Simulation summary

DFT-r2SCAN gives ZrNbMoN2 [P4/nmm] an energy of formation of -1.27 eV/atom.
DFT-r2SCAN gives Zn2TiMoN4 [Pm] an energy of formation of -0.66 eV/atom.
r²SCAN+rVV10 gives BaZrNbSe5 [P-1, #2] an energy of formation of -1.54 eV/atom.
r²SCAN+rVV10 gives TiCoNi2Sb4 [P3m1] an energy of formation of -0.35 eV/atom.
r²SCAN+U gives nickel ferrite [C2/m, #12] an energy of formation of -1.57 eV/atom. Experimentally, NiFe2O4 (trevorite, Fd-3m) has a formation enthalpy of -258.1 kcal/mol.
DFT-r2SCAN gives Y5C3P [Cmcm, #63] an energy of formation of -0.73 eV/atom.
r²SCAN+rVV10 predicts that In2Ge2S3 [P3m1, #156] has an energy of formation of -0.51 eV/atom.
r²SCAN+rVV10 predicts that SnMoN2 [P21/m, #11] has an energy of formation of -0.14 eV/atom.
r²SCAN+rVV10 predicts that Cr4Sb2P3 [Pmn21, #31] has an energy of formation of -0.38 eV/atom.
DFT-r2SCAN gives rhombohedral perovskite BiAlO3 an energy of formation of -2.26 eV/atom.
r²SCAN+rVV10 predicts that HfZnP [P3m1, #156] has an energy of formation of -0.91 eV/atom.
DFT-r2SCAN predicts that LaTaCuSi [P-1, #2] has an energy of formation of -0.44 eV/atom.
DFT-r2SCAN predicts that Sr2RhSe3F [P21/m] has an energy of formation of -1.95 eV/atom.
DFT-r2SCAN gives Sr4ScO5 [C2/m, #12] an energy of formation of -2.99 eV/atom.
DFT-r2SCAN predicts that BaZnSbTe4 [Pnnm, #58] has an energy of formation of -0.79 eV/atom.
DFT-r2SCAN predicts that magnesium metaborate [Cmce, #64] has an energy of formation of -2.63 eV/atom.
DFT-r2SCAN predicts that CoPd3Se4 [P42/m] has an energy of formation of -0.29 eV/atom.
r²SCAN+rVV10 gives As4Te4 [P21/c] an energy of formation of 0.05 eV/atom.
r²SCAN+rVV10 predicts that W2AuP3 [P-6m2, #187] has an energy of formation of -0.36 eV/atom.
DFT-r2SCAN gives CuZn3O3 [Pm, #6] an energy of formation of -1.35 eV/atom.
r²SCAN+U predicts that Cu2Ni3O5 [C2/m, #12] has an energy of formation of -1.02 eV/atom.
r²SCAN+rVV10 gives RuAs4 [I222, #23] (no spin) an energy of formation of -0.16 eV/atom.
DFT-r2SCAN gives SrZn2MoN4 [Pnma, #62] an energy of formation of -0.60 eV/atom.
DFT-r2SCAN predicts that Mo11P [P-3m1] has an energy of formation of -0.01 eV/atom.